Within HISS, Mg5Pt2(001) surface (C2/c) (11.2 Å slab) is found to have a calculated Eg of 0.00 eV.